crystal	symmetry	case	theory	remark	result	experiment
magnesium telluride (MgTe3)	P-42_1m	-	DFT-PBEsol	without LO-TO splitting	highest optical phonon frequency at Γ 235 1/cm	-
VFe2Al intermetallic	Fm-3m	-1.5% uniaxial strain along [001]	DFT (LDA)	without LO-TO splitting	highest optical phonon frequency at Γ 411 1/cm	-
In4PAsSb2	Ama2	-	DFT (LDA)	-	a-axis length 8.776 Å; lattice constant b 8.780 Å; unit-cell edge length c 12.34 Å; D_calc 5.648 g/cm^3; average distance from each atom to its closest neighbor 2.607 Å	-
rhombohedral perovskite LaAlO3	-	-	DFT (r2SCAN)	doubtful: it includes the strain energy of another functional's geometry	formation energy from the elements -3.7 eV atom⁻¹	formation enthalpy = -1801.6 kJ/mol, or -3.7345 eV/atom (perovskite, 298 K)
polar orthorhombic ZrO2	-	-2% biaxial strain in the (001) plane	WC	doubtful	directional harmonic mean hole mass ⟨1/mh*⟩⁻¹ 2.328 m_e	-
ordered KTa0.5Nb0.5S3	Pmm2	-	SevenNet-0 (machine-learned potential)	doubtful: it relaxed to a cell whose proportions differ from the given one's by over 8%	formation energy from the elements -1.0 eV atom⁻¹	-
MgFeCr4O8	Imm2	-0.75% uniaxial strain along [100]	DFT-PBE	-	a-axis length 5.926 Å; lattice constant b 5.990 Å; unit-cell edge length c 8.305 Å; D_calc 4.688 g/cm^3; average distance from each atom to its closest neighbor 1.983 Å; shortest center-to-vertex distance in the Fe coordination polyhedron 1.971 Å	-
scandium tantalum oxide (ScTaO4)	P-4m2	on the lattice of YTaO4	DFT (LDA)	-	calculated bandgap 2.5 eV	-
RuNi	P4/mmm	-	DFT (r2SCAN)	-	density of states within about 0.2 eV of the Fermi energy 1.228 states/eV per atom; mean carrier speed at the Fermi energy 4.088 10⁵ m/s	-
potassium tantalum oxide (KTaO3)	R3m	-	DFT-PBE	doubtful	directional harmonic mean hole mass ⟨1/mh*⟩⁻¹ 1.534 m_e	-
cadmium zinc oxide (CdZn5O6)	P3m1	-0.5% biaxial strain in the (0001) plane	DFT-PBE	-	a-axis length 3.314 Å; unit-cell edge length c 16.44 Å; D_calc 5.685 g/cm^3; average distance from each atom to its closest neighbor 2.011 Å; shortest center-to-vertex distance in the Zn coordination polyhedron 1.975 Å; maximum first-shell Zn–neighbour separation r_max 2.019 Å	-
Cu2CoSn intermetallic	Fm-3m	-	rSCAN	not the ground state	density of states within about 0.2 eV of the Fermi energy 0.869 states/eV per atom; mean carrier speed at the Fermi energy 3.251 10⁵ m/s; near-EF spin polarization -67.99 %; max. atomic spin moment ms 1.460 μ_B	-
rhodium lead selenide (Rh3Pb2Se2)	R-3m	-	DFT (LDA)	-	calculated bandgap 0.0 eV	-
ordered Ge0.75Si0.25O2	Immm	-	revTPSS	doubtful: it includes the strain energy of another functional's geometry	formation energy from the elements -1.9 eV atom⁻¹	-
ordered Hf0.5Ti0.5Se2	-	free-standing 2D crystal	DFT-PBEsol	-	average in-plane Young's modulus of the sheet 67.64 N/m	-
lithium indium cobalt selenide (LiInCo4Se8)	F-43m	-	DFT (r2SCAN)	-	formation energy from the elements -0.5 eV atom⁻¹	-